Simulation summary

CsB4H (I4/mmm)
functional: r2SCAN+rVV10
bulk modulus: 56 GPa

KNb2N3 (R-3m)
functional: r²SCAN
bulk modulus: 180 GPa

La8Mo8O35 (P-1)
functional: r2SCAN+U
bulk modulus: 80 GPa

CdBeTe2 (Pna21)
functional: r2SCAN+rVV10
bulk modulus: 51 GPa

SiSe (Cmcm)
functional: r2SCAN+rVV10
bulk modulus: 32 GPa

Co3SeS5 (P21)
functional: r²SCAN
bulk modulus: 111 GPa

CuV2O6 (P-1)
functional: r²SCAN
bulk modulus: 39 GPa

MnFe2B3 (Cmcm)
functional: r²SCAN
bulk modulus: 237 GPa

PdAuRe2N4 (Pm)
functional: r²SCAN
bulk modulus: 267 GPa

Li5Be2Mo8Si14N32 (P-3m1)
functional: r2SCAN+rVV10
bulk modulus: 145 GPa

Cs3Ni2Se4 (P21/m)
functional: r²SCAN
bulk modulus: 20 GPa

ThHfSi2O8 (C2/c)
functional: r²SCAN
bulk modulus: 202 GPa